{"formula": "amorphous InGaZnO4 (cooled at 3 K/ps)", "case": "H atom (of a hydroxyl; nearest O at 0.993 and 1.71 Å; its O has Ga at 1.97 Å (which has 4 O), In at 2.23 Å (5 O), In at 2.58 Å (6 O)) at interstitial H (charge -1; as a hydroxyl; nearest metals Ga at 2.3 Å, Ga at 2.5 Å, In at 2.7 Å, In at 2.9 Å and Ga at 2.9 Å)", "xc": "HSE06 on r²SCAN geometries", "remark": "such values missed their lab check, which had only other elements; a learned potential made the glass; it may ionize in a larger cell; metals trap two of the electrons, and in HSE06 such forms are almost never as stable as charge +1; includes a lasting rearrangement of the glass", "quadrupolar coupling C_Q(²H) [MHz]": 0.216, "electric field gradient asymmetry parameter": 0.08}